cubic indium sesquioxide, complex formed by Mo substituting for In and a native O interstitial (Mo_In–O_i), charge 0, spin 1/2, on the In site with 6 O at a mean 2.19 Å, about C1 symmetry, nucleus: In with 6 O at 2.13 to 2.24 Å, 3.42 Å from the atom with the most spin / PBEsol on HSE06 geometries / quadrupolar coupling constant C_Q of ¹¹⁵In 129 MHz / ∫(ρ↑ − ρ↓) dV over the atom's Voronoi cell 0.009 electrons